[LAK ΔSCF on r²SCAN geometries] amorphous oxide of In and Zn in the atomic ratio 1:1, metal with a share of the trapped electrons at an O vacancy holding one H (charge -1; with two electrons trapped on metals) (remark: not checked against measurements; a learned potential made the glass; without the cell's charged background, about 0.2 eV higher per unit of positive charge; most sites may ionize in a larger cell; some sites aren't minima in HSE06; most sites are probably less stable than at charge +1): mean shift in In 3d core-electron binding energy (ΔCEBE) across 8 sites where the atom is indium, measured from that element's average in the defect-free film = -0.33 eV, lowest In 3d chemical shift from the mean indium binding energy in the defect-free film (8 sites where the atom is indium) = -0.65 eV, maximum ΔEB(In 3d) over 8 In-occupied sites, referenced to the mean for In in the defect-free film = -0.03 eV
[r²SCAN ΔSCF] InP, point defect Cl_P, charge +2, atom: P with 4 In at 2.51 to 2.59 Å, 4.2 Å from the defect (remark: such values missed their lab check, which had only other elements; one k-point can split like atoms by about 0.3 eV): P 2p XPS chemical shift relative to the defect-free host = 0.57 eV, P 2p initial-state CLS vs. defect-free bulk = 0.57 eV, final-state contribution to the P 2p core-level shift relative to the perfect crystal = 0.00 eV
[r²SCAN+rVV10] MnCl2(10-14) slab, top Mn atom (originally bonded to 5 Cl) carrying 1 hfac (the surface has 1 Cl fewer), 1.58 nm² supercell: q_Bader(Mn) = 1.49 e, summed ligand Bader charge = -0.84 e, displacement of the Mn atom toward the vacuum = 0.38 Å, minimum bond length of the Mn atom to the surface = 2.47 Å, number of remaining Mn–surface bonds = 4
[a collision-limit estimate on r²SCAN-D4//PBE0-D3(BJ)] gas-phase reaction IrH(PF3)4 → Ir(PF3)4 + H (remark: not checked against measurements): upper limit of log10 k∞ (k∞ in s⁻¹) at 200 °C = -19.0, upper limit of log10 k∞ (k∞ in s⁻¹) at 300 °C = -12.5, upper limit of log10 k∞ (k∞ in s⁻¹) at 400 °C = -7.9
[r²SCAN ΔSCF on r²SCAN+rVV10 geometries] bare NiSi(010), in the setting Pnma, whose b is the shortest axis, N atom (bonded to 2 C and Si) of intact adsorbed SiH2(NMe2)2, coverage 0.89 per nm² (remark: not checked against measurements; the thin slab distorts; the surface is metastable, as it has a lower form; the hole is probably overscreened in this small cell): core-level N 1s binding-energy shift (relative to N bonded to 2 C and Si in gaseous SiH2(NMe2)2, after adding the adsorbate-free surface's work function) = -0.11 eV, final-state (screening) part of the N 1s shift (relative to N bonded to 2 C and Si in gaseous SiH2(NMe2)2, after adding the adsorbate-free surface's work function) = -1.89 eV
[DFT-HSE06] SiO2 on Si(001), Si dangling bond (backed by three Si, a model of the Pb1 centre) with added NH2 near the interface, 0.7 Å into the Si from interface 2 (remark: one site in one model; shallow levels aren't counted; a lower structure may be missing): stable defect charge state q from VBM to CBM of Si = 0.00 e
[HSE06 on r²SCAN geometries] Ia-3 phase of In2O3 in which tin substitutes for 6.25% of the indium atoms (1.9×10²¹ dopants per cm³), dopants: neutral and periodic, site neighbors: 6 O, lattice: undoped r2SCAN, site symmetry: -3, SOC: off (remark: not checked against measurements): calculated intrinsic band gap of the host material = 2.587 eV
[PBEsol + Landauer transport] Ag at the (10-12)[1-210] symmetric tilt grain boundary in hcp Ru, substituting for Ru, 5.84 solute atoms per nm² (remark: the same calculation in r2SCAN missed its lab check on pure metals' clean boundaries; may not be converged): solute-induced increase in specific grain boundary resistance = 0.316 fΩ m², specific resistance = 0.860 fΩ m², ⟨R⟩, average electron reflection probability = 59.8 %, areal Landauer conductance = 0.6958 ×10¹⁵ S/m²
[transition-state theory on HSE06-D3(BJ)//r²SCAN+rVV10] hydroxylated m-ZrO2(-111) slab carrying 4.5 bridging OH per nm², reaction [C5H7O2]* + Hf(NMe2)4 → NMe2* + [C5H7O2]Hf(NMe2)3* (Hf(NMe2)4 = tetrakis(dimethylamido)hafnium) at a full inhibitor layer of acetylacetone (enol) (bound by Hacac + OH* → C5H7O2* + H2O; 3.0 per nm²), 1.33 nm² surface unit cell, gas-phase pressure of 10 Pa (remark: not checked against measurements; from a constrained structure, not a true saddle; the final products' energy is unknown; with estimated vibrations): log10(r_net / s⁻¹) per site at 150 °C, competing reactions neglected = -51.1, log10(r_net / s⁻¹) per site at 250 °C, competing reactions neglected = -42.9, log10(r_net / s⁻¹) per site at 350 °C, competing reactions neglected = -37.3
[LAK on r²SCAN geometries] amorphous indium gallium zinc oxide with an atomic ratio of In:Ga:Zn = 2:1:1, O atom (bonded to 2 In, 1 Ga and 1 Zn at 1.88 to 2.42 Å), quenched, defect-free, sample ID 6 (remark: such values missed their lab check; a learned potential made the glass): ¹⁷O quadrupole coupling C_Q (eQV_zz/h) = -1.35 MHz
[harmonic transition-state theory on RPBE//rev-vdW-DF2] reaction Pt(CH3)3(Cp)* → Pt(CH3)2(Cp)* + CH3* on Si-terminated PtSi(011) (axes b < a < c) (remark: the reactant is unbound in this method, so this means little): base-10 logarithm of the forward reaction rate constant in s⁻¹ at 200 °C = 7.0, base-10 logarithm of the forward reaction rate constant in s⁻¹ at 300 °C = 7.9, base-10 logarithm of the forward reaction rate constant in s⁻¹ at 400 °C = 8.6
[CCSD(T)//ωB97X-D3(BJ)] the gas-phase dissociation Ir(CO)(NO) → Ir(CO) + NO (remark: not checked against measurements; some of this molecule's thresholds have a large triples correction): bond dissociation energy D_0 = 2.61 eV
[RPBE on r²SCAN+rVV10 geometries] one W atom on a free-standing 1H-WS2 monolayer with a top-bottom S vacancy pair at the closest possible separation (remark: the same calculation in r2SCAN+rVV10 missed its lab check): E_ads at the most favorable site, referenced to the isolated atom, positive for binding = 3.79 eV, transition-state energy for penetration relative to the free atom = -0.36 eV, energy at the most stable site relative to an adatom on the pristine sheet = -2.98 eV, transition-state energy for passing through the sheet, relative to an adatom on the pristine sheet = 0.45 eV
[HSE06 on r²SCAN geometries] In2O3 in the amorphous state, In atom (bonded to 6 O; to 5 O without the defect; 3.10 Å from the defect) at an O vacancy (charge 0; the missing O was bonded to 4 In; nearest metals In at 1.8 Å, In at 2.2 Å, In at 2.9 Å, In at 3.0 Å and In at 3.1 Å) (remark: such values missed their lab check, which had only other elements; a learned potential made the glass; it may ionize in a larger cell; includes a lasting rearrangement of the glass): C_Q(¹¹⁵In) = 204 MHz
[DFT-r2SCAN] Cu [Fm-3m], cleavage through a sheet of interstitial H in the (110) plane, 2.77 H atoms/nm² (1 per 4 primitive in-plane cells), charge-neutral supercell, cleavage plane between atomic layers 1.26 Å apart, H in the crystal prior to cleavage: net Bader charge of hydrogen = -0.27 e, d_min(H-Cu) = 1.829 Å, expansion perpendicular to the sheet = 0.05 Å
[DFT (LDA)] TiO2 in the rutile structure with Zr occupying 1 of the Ti sites in 8 formula units, (001)-oriented film under +2% biaxial strain, space group C2 (remark: not checked against measurements): strain energy relative to the unstrained cell = 27.3 meV per formula unit, average in-plane stress (tensile positive) = 6.5 GPa
[ωB97M-V//ωB97X-D3(BJ)] the gas-phase dissociative ionization e⁻ + Fe(CO)4(SMe2) → Fe(CO)3(SMe2)⁺ + CO + 2 e⁻ (remark: not checked against measurements; far from the other functionals; the double hybrid and the other functionals disagree; a ground state's spin is unsure): thermodynamic energy threshold E_thr at 0 K = 7.41 eV
[HSE06 ΔSCF] Si4O5N2 on Si(001), Si atom (bonded to 1 O at 1.65 Å and 3 Si at 2.34 to 2.38 Å; 5.0 Å from the defect's centre; 2.3 Å into the Si from the interface) at interstitial H (charge 0; spin moment 1 μB; 0.4 Å into the Si from the interface) in a stack (remark: atoms' shifts narrowly missed their lab check; one small model of the interface; the mean of any spin-split line; the frozen core made Si's shifts 12% too large in test molecules): Si 2p CLS vs. the average BE inside defect-free Si = 0.53 eV
[r²SCAN+rVV10] short-circuited TiB2(0001)/Pca2_1-Hf0.5Zr0.5O2(001)/TiB2(0001) heterostructure with each electrode terminated by its B plane, 8 cation planes thick, ordered alloy, AlB2-type TiB2 strained to fit the film, abrupt single-domain model, polarization counted from cubic fluorite, planes counted from the interface that the polarization points away from (remark: not checked against measurements): cation–anion polar displacement along the film normal in cation plane 2 = 0.33 Å, cation–anion polar displacement along the film normal in cation plane 3 = 0.34 Å, cation–anion polar displacement along the film normal in cation plane 4 = 0.35 Å, cation–anion polar displacement along the film normal in cation plane 5 = 0.35 Å, cation–anion polar displacement along the film normal in cation plane 6 = 0.36 Å, cation–anion polar displacement along the film normal in cation plane 7 = 0.35 Å
[rev-vdW-DF2//r²SCAN+rVV10] W (110), bare, HfCl4 adsorbed on a full inhibitor layer of butyltrihydroxysilane (bound by Si(nBu)(OH)3 → SiC4H11O3* + ½ H2; 5.4 per nm²), surface cell area 1.48 nm² (remark: not checked against measurements): molecular E_ads, negative for exothermic adsorption = -0.35 eV
[r²SCAN + Landauer transport] W-terminated WC-type WC(0001) / fcc Ir(111) junction, from bottom to top, interface supercell of 12:13 surface cells, strain no more than 1.5%, close-packed rows 16° off those of the crystal before (remark: this method missed its lab check on sharp joins of pure metals; an idealized interface): specific resistance = 5.57 fΩ m², ⟨R⟩ for electrons incident from the bottom WC = 48.1 %, ⟨R⟩ for electrons impinging from the top Ir lead = 93.1 %, areal Landauer conductance = 0.1268 ×10¹⁵ S/m²
[DFT-r2SCAN] Si, interstitial tantalum (Ta_i) diffusion, path: the lowest for long-range travel, charge +1 (remark: this method missed its lab check): activation volume for migration (positive when the barrier increases with pressure) = 13.0 Å^3, dE_m/dε for in-plane biaxial strain, (001) plane (ε > 0 in tension, min. over orientations) = -130 meV/%, strain derivative of the migration barrier for biaxial strain in the (001) plane (tensile positive), maximum over orientations = -80 meV/%, lowest (signed) strain coefficient of the migration energy among orientations, under uniaxial tension along [110] = -105 meV/%, largest (most positive) strain coefficient of the migration energy among orientations, under uniaxial tension along [110] = 13 meV/%
[LAK on r²SCAN geometries] melt-quenched amorphous InGaZnO4 (quench rate 3 K/ps), O atom (bonded to 2 In and 2 Zn at 2.00 to 2.21 Å), quenched, defect-free, sample ID 3 (remark: such values missed their lab check; a learned potential made the glass): ¹⁷O quadrupole coupling C_Q (eQV_zz/h) = 2.86 MHz
[r²SCAN+rVV10] NiAl(110) (clean surface), surface Ni atom (bonded to 6 Al and 4 Ni, and to 2 C of the adsorbate; 0.1 Å above the adsorbate-free surface's top heavy atom; one of 2 alike) beside intact adsorbed CpH, at a coverage of 1.08/nm²: smallest bond length d(Ni–Al) = 2.48 Å, longest Ni–Al bond = 2.59 Å, shortest Ni–Ni bond = 2.88 Å, maximum bond distance r_max(Ni–Ni) = 3.05 Å, shortest surface–adsorbate Ni–C distance = 2.03 Å, Ni-C bond length to adsorbate (max) = 2.16 Å